When Ba3ZnCdSb4 (Cm) is calculated with HSE06, the excess enthalpy over a mechanical mixture of C2/m Ba3Zn2Sb4 and C2/m Ba3Cd2Sb4 is 5.377 meV atom⁻¹.